Simulation summary

crystal	space group	functional	result
Mn₄N₅V	No. 87	r2SCAN	B0 229 GPa
BrF₁₅Pd₇Sr	No. 146	r²SCAN0	E_f -1.89 eV per atom